We ran HSE06 hybrid DFT on In on Ga's site next to Mg on Ga's site in wurtzite GaN [P63mc] (charge 0, spin 1/2, about C1 symmetry, nucleus: Ga with 4 N at 1.91 to 1.96 Å, 1.91 Å from the atom with the most spin, the highest in isotropic coupling's size of 3 such) (remark: may not be the lowest state of this charge; the cell is far too small for this state; sensitive to the k-mesh; the isotropic part lacks core polarization) and found that its principal ⁶⁹Ga hyperfine value (smallest in size) is -40.9 MHz, its principal ⁶⁹Ga hyperfine value (middle in size) is -44.1 MHz and its principal ⁶⁹Ga hyperfine value (largest in size) is -45.0 MHz.